ferroelectric Pca2_1 Hf$_{0.5}$Zr$_{0.5}$O$_2$(001) film sandwiched between Mo(110) electrodes under short-circuit conditions, 8 cation planes thick, ordered alloy, bcc Mo strained to fit the film, abrupt single-domain model, polarization counted from cubic fluorite, polarized from bottom to top, with one O moved from the film's outermost layer into the electrode at the bottom interface, one per 79 Å², neutral cell, planes counted from the interface that the polarization points away from / r²SCAN+rVV10 (remark: not checked against measurements; the moved atom left the layer that it was put in) / avg. cation Bader charge, cation plane no. 1 2.40 e / avg. cation Bader charge, cation plane no. 2 2.67 e / avg. cation Bader charge, cation plane no. 3 2.67 e / avg. cation Bader charge, cation plane no. 4 2.67 e / avg. cation Bader charge, cation plane no. 5 2.67 e / avg. cation Bader charge, cation plane no. 6 2.67 e
ferroelectric Pca2_1 Hf$_{0.5}$Zr$_{0.5}$O$_2$(001) film sandwiched between W(110) electrodes under short-circuit conditions, 8 cation planes thick, ordered alloy, at -1% biaxial strain, bcc W strained to fit the film, abrupt single-domain model, polarization counted from cubic fluorite, planes counted from the interface that the polarization points away from / r²SCAN+rVV10 (remark: not checked against measurements) / avg. cation Bader charge, cation plane no. 1 2.45 e / avg. cation Bader charge, cation plane no. 2 2.67 e / avg. cation Bader charge, cation plane no. 3 2.67 e / avg. cation Bader charge, cation plane no. 4 2.67 e / avg. cation Bader charge, cation plane no. 5 2.67 e / avg. cation Bader charge, cation plane no. 6 2.67 e
tetragonal P4mm BaTiO$_3$(001) ferroelectric capacitor with Cr(001) electrodes under short-circuit boundary conditions, 16 cation planes thick, ending in TiO2 below and BaO above, bcc Cr strained to fit the film, single domain, polarized away from the top interface, reached by spontaneous reversal from the opposite polarity, planes counted from the interface that the polarization points away from / r²SCAN+rVV10 (remark: not checked against measurements) / avg. cation Bader charge, cation plane no. 1 1.45 e / avg. cation Bader charge, cation plane no. 2 2.19 e / avg. cation Bader charge, cation plane no. 3 1.56 e / avg. cation Bader charge, cation plane no. 4 2.24 e / avg. cation Bader charge, cation plane no. 5 1.56 e / avg. cation Bader charge, cation plane no. 6 2.27 e
ferroelectric Pca2_1 Hf$_{0.5}$Zr$_{0.5}$O$_2$(111) film sandwiched between Ru(0001) electrodes under short-circuit conditions, 6 cation planes thick, ordered alloy, at -1% biaxial strain, hcp Ru strained to fit the film, abrupt single-domain model, polarization counted from cubic fluorite, planes counted from the interface that the polarization points away from / r²SCAN+rVV10 (remark: not checked against measurements) / avg. cation Bader charge, cation plane no. 1 2.57 e / avg. cation Bader charge, cation plane no. 2 2.67 e / avg. cation Bader charge, cation plane no. 3 2.67 e / avg. cation Bader charge, cation plane no. 4 2.67 e / avg. cation Bader charge, cation plane no. 5 2.67 e / avg. cation Bader charge, cation plane no. 6 2.52 e
shorted MFM stack of RhAl(110)/o-Hf$_{0.5}$Zr$_{0.5}$O$_2$(001) (Pca21)/RhAl(110), 8 cation planes thick, ordered alloy, CsCl-type RhAl strained to fit the film, abrupt single-domain model, polarization counted from cubic fluorite, polarized from bottom to top, with one O moved from the film's outermost layer into the electrode at the bottom interface, one per 79 Å², neutral cell, planes counted from the interface that the polarization points away from / r²SCAN+rVV10 (remark: not checked against measurements; an electrode reconstructed) / avg. cation Bader charge, cation plane no. 1 2.48 e / avg. cation Bader charge, cation plane no. 2 2.67 e / avg. cation Bader charge, cation plane no. 3 2.67 e / avg. cation Bader charge, cation plane no. 4 2.67 e / avg. cation Bader charge, cation plane no. 5 2.67 e / avg. cation Bader charge, cation plane no. 6 2.67 e
a shorted capacitor of polar (Pca21) Hf0.5Zr0.5O2 (001) between O-ended IrO2(100) electrodes, 4 cation planes thick, ordered alloy, rutile IrO2 strained to fit the film, abrupt single-domain model, polarization counted from cubic fluorite, polarity named as it started, planes counted from the interface that the polarization points away from / r²SCAN+rVV10 (remark: not checked against measurements; the film distorted out of its phase) / avg. cation Bader charge, cation plane no. 1 2.64 e / avg. cation Bader charge, cation plane no. 2 2.67 e / avg. cation Bader charge, cation plane no. 3 2.67 e / avg. cation Bader charge, cation plane no. 4 2.64 e
CoSi$_2$(001)/Pca2_1-HfO$_2$(001)/CoSi$_2$(001) junction in short circuit with Co termination of both electrodes, 8 cation planes thick, fluorite-type CoSi2 strained to fit the film, abrupt single-domain model, polarization counted from cubic fluorite, planes counted from the interface that the polarization points away from / r²SCAN+rVV10 (remark: not checked against measurements; the electrode is strained by up to 5.6%) / avg. cation Bader charge, cation plane no. 1 2.60 e / avg. cation Bader charge, cation plane no. 2 2.66 e / avg. cation Bader charge, cation plane no. 3 2.66 e / avg. cation Bader charge, cation plane no. 4 2.66 e / avg. cation Bader charge, cation plane no. 5 2.66 e / avg. cation Bader charge, cation plane no. 6 2.66 e
shorted Hf$_{0.5}$Zr$_{0.5}$O$_2$-based FeCAP (Pca21 phase, (111) orientation) with Pt(111) electrodes, 6 cation planes thick, ordered alloy, fcc Pt strained to fit the film, abrupt single-domain model, polarization counted from cubic fluorite, polarized from bottom to top, with one O vacancy just above cation plane 1 from the bottom (by its place in the cubic fluorite), on a site that is fourfold in the bulk, one per 45 Å², neutral cell, planes counted from the interface that the polarization points away from / r²SCAN+rVV10 (remark: not checked against measurements; an electrode reconstructed) / avg. cation Bader charge, cation plane no. 1 2.57 e / avg. cation Bader charge, cation plane no. 2 2.66 e / avg. cation Bader charge, cation plane no. 3 2.67 e / avg. cation Bader charge, cation plane no. 4 2.67 e / avg. cation Bader charge, cation plane no. 5 2.67 e / avg. cation Bader charge, cation plane no. 6 2.58 e
tetragonal P4mm PbTiO$_3$(001) ferroelectric capacitor with Pt(001) electrodes under short-circuit boundary conditions, 17 cation planes thick, ending in TiO2, fcc Pt strained to fit the film, abrupt single-domain model, with Sn in place of all the outermost cations at its top interface, polarized away from the top interface, planes counted from the interface that the polarization points away from / r²SCAN+rVV10 (remark: not checked against measurements) / avg. cation Bader charge, cation plane no. 1 2.51 e / avg. cation Bader charge, cation plane no. 2 1.38 e / avg. cation Bader charge, cation plane no. 3 2.29 e / avg. cation Bader charge, cation plane no. 4 1.43 e / avg. cation Bader charge, cation plane no. 5 2.29 e / avg. cation Bader charge, cation plane no. 6 1.43 e
MoSi$_2$(001)/Pca2_1-Hf$_{0.5}$Zr$_{0.5}$O$_2$(001)/MoSi$_2$(001) junction in short circuit with Si termination of both electrodes, 8 cation planes thick, ordered alloy, tetragonal MoSi2 strained to fit the film, abrupt single-domain model, polarization counted from cubic fluorite, polarized from bottom to top, with one O vacancy in the outermost layer at the top interface, one per 53 Å², neutral cell, planes counted from the interface that the polarization points away from / r²SCAN+rVV10 (remark: not checked against measurements) / avg. cation Bader charge, cation plane no. 1 2.54 e / avg. cation Bader charge, cation plane no. 2 2.67 e / avg. cation Bader charge, cation plane no. 3 2.67 e / avg. cation Bader charge, cation plane no. 4 2.67 e / avg. cation Bader charge, cation plane no. 5 2.67 e / avg. cation Bader charge, cation plane no. 6 2.67 e
shorted HfO$_2$-based FeCAP (Pca21 phase, (111) orientation) with Al(111) electrodes, 6 cation planes thick, fcc Al strained to fit the film, abrupt single-domain model, polarization counted from cubic fluorite, planes counted from the interface that the polarization points away from / r²SCAN+rVV10 (remark: not checked against measurements) / avg. cation Bader charge, cation plane no. 1 2.59 e / avg. cation Bader charge, cation plane no. 2 2.66 e / avg. cation Bader charge, cation plane no. 3 2.66 e / avg. cation Bader charge, cation plane no. 4 2.66 e / avg. cation Bader charge, cation plane no. 5 2.66 e / avg. cation Bader charge, cation plane no. 6 2.49 e
a shorted capacitor of polar (Pca21) ZrO2 (001) between Mo(110) electrodes, 6 cation planes thick, bcc Mo strained to fit the film, abrupt single-domain model, polarization counted from cubic fluorite, planes counted from the interface that the polarization points away from / r²SCAN+rVV10 (remark: not checked against measurements) / avg. cation Bader charge, cation plane no. 1 2.45 e / avg. cation Bader charge, cation plane no. 2 2.68 e / avg. cation Bader charge, cation plane no. 3 2.68 e / avg. cation Bader charge, cation plane no. 4 2.68 e / avg. cation Bader charge, cation plane no. 5 2.67 e / avg. cation Bader charge, cation plane no. 6 2.27 e
polar Pca2_1 Hf$_{0.5}$Zr$_{0.5}$O$_2$(001) slab between the V faces of two VN(111) electrodes shorted together, 8 cation planes thick, ordered alloy, rock-salt VN strained to fit the film, abrupt single-domain model, polarization counted from cubic fluorite, planes counted from the interface that the polarization points away from / r²SCAN+rVV10 (remark: not checked against measurements) / avg. cation Bader charge, cation plane no. 1 2.35 e / avg. cation Bader charge, cation plane no. 2 2.67 e / avg. cation Bader charge, cation plane no. 3 2.67 e / avg. cation Bader charge, cation plane no. 4 2.67 e / avg. cation Bader charge, cation plane no. 5 2.67 e / avg. cation Bader charge, cation plane no. 6 2.67 e
MFM capacitor of tetragonal (P4mm) KNbO$_3$ (001) with its TiC(001) top and bottom electrodes shorted, 16 cation planes thick, ending in NbO2 below and KO above, rock-salt TiC strained to fit the film, abrupt single-domain model, polarized away from the top interface, planes counted from the interface that the polarization points away from / r²SCAN+rVV10 (remark: not checked against measurements; the electrode is strained by up to 8.1%) / avg. cation Bader charge, cation plane no. 1 0.80 e / avg. cation Bader charge, cation plane no. 2 2.86 e / avg. cation Bader charge, cation plane no. 3 0.83 e / avg. cation Bader charge, cation plane no. 4 2.87 e / avg. cation Bader charge, cation plane no. 5 0.83 e / avg. cation Bader charge, cation plane no. 6 2.87 e
tetragonal P4mm BaTiO$_3$(001) ferroelectric capacitor with Pt(001) electrodes under short-circuit boundary conditions, 16 cation planes thick, ending in TiO2 below and BaO above, fcc Pt strained to fit the film, abrupt single-domain model, polarized toward the top interface, planes counted from the interface that the polarization points away from / r²SCAN+rVV10 (remark: not checked against measurements) / avg. cation Bader charge, cation plane no. 1 2.19 e / avg. cation Bader charge, cation plane no. 2 1.57 e / avg. cation Bader charge, cation plane no. 3 2.28 e / avg. cation Bader charge, cation plane no. 4 1.56 e / avg. cation Bader charge, cation plane no. 5 2.28 e / avg. cation Bader charge, cation plane no. 6 1.56 e
polar Pca2_1 Hf$_{0.5}$Zr$_{0.5}$O$_2$(001) slab between the Zr faces of two ZrN(111) electrodes shorted together, 8 cation planes thick, ordered alloy, rock-salt ZrN strained to fit the film, abrupt single-domain model, polarization counted from cubic fluorite, planes counted from the interface that the polarization points away from / r²SCAN+rVV10 (remark: not checked against measurements; the electrode is strained by up to 6.7%) / avg. cation Bader charge, cation plane no. 1 2.21 e / avg. cation Bader charge, cation plane no. 2 2.67 e / avg. cation Bader charge, cation plane no. 3 2.67 e / avg. cation Bader charge, cation plane no. 4 2.67 e / avg. cation Bader charge, cation plane no. 5 2.67 e / avg. cation Bader charge, cation plane no. 6 2.66 e
tetragonal P4mm PbTiO$_3$(001) ferroelectric capacitor with V(001) electrodes under short-circuit boundary conditions, 17 cation planes thick, ending in TiO2, bcc V strained to fit the film, abrupt single-domain model, planes counted from the interface that the polarization points away from / r²SCAN+rVV10 (remark: not checked against measurements; the electrode is strained by up to 7.9%) / avg. cation Bader charge, cation plane no. 1 2.14 e / avg. cation Bader charge, cation plane no. 2 1.42 e / avg. cation Bader charge, cation plane no. 3 2.28 e / avg. cation Bader charge, cation plane no. 4 1.42 e / avg. cation Bader charge, cation plane no. 5 2.28 e / avg. cation Bader charge, cation plane no. 6 1.43 e
a shorted capacitor of polar (Pca21) HfO2 (001) between O-ended IrO2(100) electrodes, 8 cation planes thick, rutile IrO2 strained to fit the film, abrupt single-domain model, polarization counted from cubic fluorite, planes counted from the interface that the polarization points away from / r²SCAN+rVV10 (remark: not checked against measurements; the electrode is strained by up to 5.1%; the film became distorted at an interface) / avg. cation Bader charge, cation plane no. 1 2.64 e / avg. cation Bader charge, cation plane no. 2 2.66 e / avg. cation Bader charge, cation plane no. 3 2.66 e / avg. cation Bader charge, cation plane no. 4 2.66 e / avg. cation Bader charge, cation plane no. 5 2.66 e / avg. cation Bader charge, cation plane no. 6 2.65 e
wurtzite Al$_{0.67}$Sc$_{0.33}$N(0001) film sandwiched between two W(110) electrodes under short-circuit boundary conditions, 8 cation planes thick, ordered alloy with zigzag chains of the rarer cation, bcc W strained to fit the film, abrupt single-domain model, planes counted from the interface that the polarization points away from / r²SCAN+rVV10 (remark: not checked against measurements) / avg. cation Bader charge, cation plane no. 1 2.18 e / avg. cation Bader charge, cation plane no. 2 2.22 e / avg. cation Bader charge, cation plane no. 3 2.22 e / avg. cation Bader charge, cation plane no. 4 2.22 e / avg. cation Bader charge, cation plane no. 5 2.22 e / avg. cation Bader charge, cation plane no. 6 2.22 e
t-PbTiO$_3$(001) (space group P4mm) between Rh-terminated RhAl(001) electrodes in short circuit, 17 cation layers, TiO$_2$-terminated, CsCl-type RhAl strained to match the film, abrupt interfaces, single domain, layers numbered from the interface the polarization points away from / r²SCAN+rVV10 (remark: not checked against measurements; the electrode is strained by up to 7.8%) / avg. cation Bader charge, cation plane no. 1 2.22 e / avg. cation Bader charge, cation plane no. 2 1.44 e / avg. cation Bader charge, cation plane no. 3 2.30 e / avg. cation Bader charge, cation plane no. 4 1.43 e / avg. cation Bader charge, cation plane no. 5 2.30 e / avg. cation Bader charge, cation plane no. 6 1.43 e
P4mm PbTiO$_3$(001) ferroelectric capacitor with SrO-terminated SrRuO$_3$(001) top and bottom electrodes in short circuit, 17 cation planes thick, ending in TiO2, cubic perovskite SrRuO3 strained to fit the film, abrupt single-domain model, planes counted from the interface that the polarization points away from / r²SCAN+rVV10 (remark: not checked against measurements) / avg. cation Bader charge, cation plane no. 1 2.31 e / avg. cation Bader charge, cation plane no. 2 1.44 e / avg. cation Bader charge, cation plane no. 3 2.32 e / avg. cation Bader charge, cation plane no. 4 1.44 e / avg. cation Bader charge, cation plane no. 5 2.32 e / avg. cation Bader charge, cation plane no. 6 1.44 e
a shorted capacitor of tetragonal (P4mm) BaTiO3 (001) between Ir(001) electrodes, 17 cation planes thick, ending in TiO2, fcc Ir strained to fit the film, abrupt single-domain model, planes counted from the interface that the polarization points away from / r²SCAN+rVV10 (remark: not checked against measurements) / avg. cation Bader charge, cation plane no. 1 2.12 e / avg. cation Bader charge, cation plane no. 2 1.57 e / avg. cation Bader charge, cation plane no. 3 2.30 e / avg. cation Bader charge, cation plane no. 4 1.56 e / avg. cation Bader charge, cation plane no. 5 2.30 e / avg. cation Bader charge, cation plane no. 6 1.56 e
wurtzite Al$_{0.67}$Sc$_{0.33}$N(0001) film sandwiched between two Pt(110) electrodes under short-circuit boundary conditions, t = 8 cation layers, ordered zigzag chains of minority cations, fcc Pt strained to film, monodomain, abrupt interfaces, layers numbered along +P / r²SCAN+rVV10 (remark: not checked against measurements; the electrode is strained by up to 6.5%) / avg. cation Bader charge, cation plane no. 1 2.22 e / avg. cation Bader charge, cation plane no. 2 2.23 e / avg. cation Bader charge, cation plane no. 3 2.23 e / avg. cation Bader charge, cation plane no. 4 2.23 e / avg. cation Bader charge, cation plane no. 5 2.23 e / avg. cation Bader charge, cation plane no. 6 2.23 e
wurtzite ZnO(0001) film sandwiched between N-terminated TaN(111) electrodes under short-circuit conditions, t$_{FE}$ = 8 cation layers, B1-TaN strained to the FE lattice, abrupt monodomain model, layer 1 at the interface P points away from / r²SCAN+rVV10 (remark: not checked against measurements; an electrode reconstructed) / avg. cation Bader charge, cation plane no. 1 1.26 e / avg. cation Bader charge, cation plane no. 2 1.26 e / avg. cation Bader charge, cation plane no. 3 1.26 e / avg. cation Bader charge, cation plane no. 4 1.26 e / avg. cation Bader charge, cation plane no. 5 1.27 e / avg. cation Bader charge, cation plane no. 6 1.27 e